We ran GGA-PBE on a 2D sheet of ordered TiSSe0.5Te0.5 (remark: doubtful) and found that its work function Φ is 4.95 eV.
We ran GGA-PBE on a sheet of PdTaNbSe6 (+1.2% biaxial strain in its plane) and found that its work function Φ is 5.28 eV.